Calculated properties

CuTa2O6 in P2_1/c; r2SCAN+U (remark: without LO-TO splitting); highest-frequency Γ mode without LO–TO splitting 899 1/cm